HSE06 predicts that the S_O–Zr_Si complex in low quartz (SiO2) (charge +1, spin 1/2, about C1 symmetry, nucleus: O with 2 Si at 1.61 to 1.62 Å, 3.24 Å from the atom with the most spin) has a principal ¹⁷O hyperfine value (smallest in size) of -5.28 MHz, a principal ¹⁷O hyperfine value (middle in size) of -5.30 MHz, a principal ¹⁷O hyperfine value (largest in size) of -11.7 MHz and a core-polarization part of the isotropic ¹⁷O hyperfine coupling of 1.46 MHz.
HSE06 gives Co_Zr in monoclinic ZrO2 (charge +2, spin 5/2, about C1 symmetry, nucleus: O with 1 Co at 1.92 Å and 3 Zr at 2.21 to 2.40 Å, 1.92 Å from the atom with the most spin) (remark: a lower, rearranged state exists; the ground state is unsure) a principal ¹⁷O hyperfine value (smallest in size) of -0.36 MHz, a principal ¹⁷O hyperfine value (middle in size) of -4.74 MHz, a principal ¹⁷O hyperfine value (largest in size) of -7.15 MHz and a core-polarization part of the isotropic ¹⁷O hyperfine coupling of 1.59 MHz.
HSE06 predicts that Ca on Y's site next to interstitial H in cubic Y2O3 (Ia-3) (charge -1, spin 1/2, on the Y site with 6 O at a mean 2.28 Å, about C1 symmetry, nucleus: O with 1 H at 2.09 Å, 3 Y at 2.24 to 2.32 Å and 1 Ca at 2.38 Å, 2.09 Å from the atom with the most spin) (remark: this charge is never the stable one) has a principal ¹⁷O hyperfine value (smallest in size) of -15.0 MHz, a principal ¹⁷O hyperfine value (middle in size) of -15.5 MHz, a principal ¹⁷O hyperfine value (largest in size) of -115 MHz and a core-polarization part of the isotropic ¹⁷O hyperfine coupling of 28.6 MHz.
HSE06 predicts that Au on Ga's site in β-Ga2O3 (C2/m) (charge -1, spin 1/2, on the Ga site with 6 O at a mean 2.00 Å, about C1 symmetry, nucleus: O with 3 Ga at 1.85 to 2.08 Å and 1 Au at 2.17 Å, 2.17 Å from the atom with the most spin) has a principal ¹⁷O hyperfine value (smallest in size) of -45.0 MHz, a principal ¹⁷O hyperfine value (middle in size) of -45.1 MHz, a principal ¹⁷O hyperfine value (largest in size) of -98.4 MHz and a core-polarization part of the isotropic ¹⁷O hyperfine coupling of 14.5 MHz.
HSE06 gives F on O's site next to Nb on Hf's site in monoclinic HfO2 (P21/c) (charge +1, spin 1/2, on the O site with 3 Hf at a mean 2.08 Å, about C1 symmetry, nucleus: O with 1 Nb at 2.08 Å and 3 Hf at 2.17 to 2.28 Å, 2.08 Å from the atom with the most spin) a principal ¹⁷O hyperfine value (smallest in size) of -5.97 MHz, a principal ¹⁷O hyperfine value (middle in size) of 5.99 MHz, a principal ¹⁷O hyperfine value (largest in size) of 6.80 MHz and a core-polarization part of the isotropic ¹⁷O hyperfine coupling of 1.65 MHz.
HSE06 predicts that Zn_La in hexagonal La2O3 (P-3m1) (charge 0, spin 1/2, about Cs symmetry, nucleus: O with 5 La at 2.70 to 2.80 Å and 3 O at 2.97 to 3.11 Å, with the most spin) (remark: a lower, rearranged state exists) has a principal ¹⁷O hyperfine value (smallest in size) of 86.0 MHz, a principal ¹⁷O hyperfine value (middle in size) of 86.6 MHz, a principal ¹⁷O hyperfine value (largest in size) of -291 MHz and a core-polarization part of the isotropic ¹⁷O hyperfine coupling of 108 MHz.
HSE06 gives the Ca_Al–Hf_Al complex in α-Al2O3 (R-3c) (charge -1, spin 1/2, about C3 symmetry, nucleus: O with 2 Al at 1.81 to 1.82 Å, 1 Hf at 2.13 Å and 1 Ca at 2.29 Å, 2.13 Å from the atom with the most spin, mean of 3 alike) a principal ¹⁷O hyperfine value (smallest in size) of -1.01 MHz, a principal ¹⁷O hyperfine value (middle in size) of -1.37 MHz, a principal ¹⁷O hyperfine value (largest in size) of -9.79 MHz and a core-polarization part of the isotropic ¹⁷O hyperfine coupling of 1.35 MHz.
HSE06 gives W on In's site next to a vacancy of In in bixbyite In2O3 (Ia-3) (charge +1, spin 1/2, on the In site with 6 O at a mean 2.18 Å and the In site with 6 O at a mean 2.19 Å, about C1 symmetry, nucleus: O with 4 In at 2.16 to 2.22 Å, 2.66 Å from the atom with the most spin) (remark: this charge is never the stable one) a principal ¹⁷O hyperfine value (smallest in size) of 3.29 MHz, a principal ¹⁷O hyperfine value (middle in size) of 3.62 MHz, a principal ¹⁷O hyperfine value (largest in size) of -27.6 MHz and a core-polarization part of the isotropic ¹⁷O hyperfine coupling of 8.58 MHz.
HSE06 predicts that the N_O–Vac_In complex in InGaZnO4 (P2/m) (Ga and Zn ordered in rows, charge -1, spin 1/2, on the In site with 6 O at a mean 2.19 Å and the O site with 1 Ga and 3 In at a mean 2.15 Å, about C1 symmetry, nucleus: O with 1 N at 1.35 Å, 1 Zn at 2.10 Å and 1 In at 2.31 Å, part of the defect, 1.35 Å from the atom with the most spin) (remark: this charge is never the stable one) has a principal ¹⁷O hyperfine value (smallest in size) of 10.8 MHz, a principal ¹⁷O hyperfine value (middle in size) of 14.2 MHz, a principal ¹⁷O hyperfine value (largest in size) of -124 MHz and a core-polarization part of the isotropic ¹⁷O hyperfine coupling of 37.2 MHz.
HSE06 gives vanadium substituting for Zn in wurtzite ZnO (charge +1, spin 1, about C3v symmetry, nucleus: O with 4 Zn at 1.97 to 2.01 Å, 3.15 Å from the atom with the most spin) a principal ¹⁷O hyperfine value (smallest in size) of 0.33 MHz, a principal ¹⁷O hyperfine value (middle in size) of 0.33 MHz, a principal ¹⁷O hyperfine value (largest in size) of -0.60 MHz and a core-polarization part of the isotropic ¹⁷O hyperfine coupling of -0.03 MHz.
HSE06 gives the B_Mg–Ti_Mg complex in rock-salt MgO (charge 0, spin 3/2, about C1 symmetry, nucleus: O with 1 B at 1.54 Å and 5 Mg at 2.08 to 2.33 Å, 4.44 Å from the atom with the most spin) (remark: a state with opposed spins is lower; the ground state is unsure) a principal ¹⁷O hyperfine value (smallest in size) of -19.4 MHz, a principal ¹⁷O hyperfine value (middle in size) of -19.7 MHz, a principal ¹⁷O hyperfine value (largest in size) of -25.6 MHz and a core-polarization part of the isotropic ¹⁷O hyperfine coupling of 0.98 MHz.
HSE06 gives the Al_Si–P_Si complex in HfSiO4 (I41/amd) (charge -1, spin 1/2, about C1 symmetry, nucleus: O with 1 P at 1.68 Å and 2 Hf at 2.12 to 2.20 Å, 1.68 Å from the atom with the most spin) (remark: this charge is never the stable one) a principal ¹⁷O hyperfine value (smallest in size) of -115 MHz, a principal ¹⁷O hyperfine value (middle in size) of -117 MHz, a principal ¹⁷O hyperfine value (largest in size) of -199 MHz and a core-polarization part of the isotropic ¹⁷O hyperfine coupling of 20.6 MHz.
HSE06 gives the F_O–P_Si complex in ZrSiO4 (I41/amd) (charge -1, spin 1/2, about C1 symmetry, nucleus: O with 1 P at 1.65 Å and 2 Zr at 2.18 to 2.24 Å, 4.21 Å from the atom with the most spin) (remark: this charge is never the stable one) a principal ¹⁷O hyperfine value (smallest in size) of -20.5 MHz, a principal ¹⁷O hyperfine value (middle in size) of -20.6 MHz, a principal ¹⁷O hyperfine value (largest in size) of -26.3 MHz and a core-polarization part of the isotropic ¹⁷O hyperfine coupling of 1.05 MHz.
HSE06 predicts that vanadium (V, which isn't a vacancy) on Ge's site in rutile GeO2 (P42/mnm) (charge 0, spin 1/2, about D2h symmetry, nucleus: O with 3 Ge at 1.88 to 1.91 Å, 3.34 Å from the atom with the most spin, mean of 4 alike) has a principal ¹⁷O hyperfine value (smallest in size) of -0.10 MHz, a principal ¹⁷O hyperfine value (middle in size) of -0.42 MHz, a principal ¹⁷O hyperfine value (largest in size) of -1.06 MHz and a core-polarization part of the isotropic ¹⁷O hyperfine coupling of -0.01 MHz.
HSE06 gives Os_Sn in cassiterite (SnO2) (charge +3, spin 1/2, about D2h symmetry, nucleus: O with 3 Sn at 2.05 to 2.08 Å, 3.61 Å from the atom with the most spin, mean of 4 alike) a principal ¹⁷O hyperfine value (smallest in size) of 0.02 MHz, a principal ¹⁷O hyperfine value (middle in size) of -0.26 MHz, a principal ¹⁷O hyperfine value (largest in size) of -2.62 MHz and a core-polarization part of the isotropic ¹⁷O hyperfine coupling of 0.38 MHz.
HSE06 predicts that C on N's site next to P on Si's site in Si2N2O (Cmc21) (charge +1, spin 1/2, about C1 symmetry, nucleus: O with 2 Si at 1.61 to 1.63 Å, 2.79 Å from the atom with the most spin) has a principal ¹⁷O hyperfine value (smallest in size) of 2.02 MHz, a principal ¹⁷O hyperfine value (middle in size) of 2.12 MHz, a principal ¹⁷O hyperfine value (largest in size) of -5.84 MHz and a core-polarization part of the isotropic ¹⁷O hyperfine coupling of 1.96 MHz.
HSE06 predicts that Al on Hf's site next to W on Hf's site in HfZrO4 (Pc) (polar orthorhombic phase, Hf and Zr in alternate (001) planes, charge -1, spin 1, about C1 symmetry, nucleus: O with 1 W at 2.06 Å, 1 Hf at 2.13 Å and 1 Zr at 2.14 Å, 2.06 Å from the atom with the most spin) has a principal ¹⁷O hyperfine value (smallest in size) of -0.43 MHz, a principal ¹⁷O hyperfine value (middle in size) of 0.56 MHz, a principal ¹⁷O hyperfine value (largest in size) of 7.29 MHz and a core-polarization part of the isotropic ¹⁷O hyperfine coupling of 1.78 MHz.
HSE06 gives Cr_Ti in rutile TiO2 (charge 0, spin 1, about C2 symmetry, nucleus: O with 1 Cr at 1.76 Å and 2 Ti at 2.09 Å, 1.76 Å from the atom with the most spin) a principal ¹⁷O hyperfine value (smallest in size) of 5.18 MHz, a principal ¹⁷O hyperfine value (middle in size) of -7.12 MHz, a principal ¹⁷O hyperfine value (largest in size) of 29.5 MHz and a core-polarization part of the isotropic ¹⁷O hyperfine coupling of -8.12 MHz.
HSE06 predicts that Os on Ti's site in tetragonal SrTiO3 (I4/mcm) (charge -1, spin 1/2, about C4h symmetry, nucleus: O with 1 Ti at 1.85 Å, 1 Os at 2.02 Å and 4 Sr at 2.77 to 2.80 Å, 2.02 Å from the atom with the most spin, mean of 2 alike) (remark: some of the distortion may be the host's own) has a principal ¹⁷O hyperfine value (smallest in size) of 1.14 MHz, a principal ¹⁷O hyperfine value (middle in size) of -1.58 MHz, a principal ¹⁷O hyperfine value (largest in size) of -1.58 MHz and a core-polarization part of the isotropic ¹⁷O hyperfine coupling of 1.14 MHz.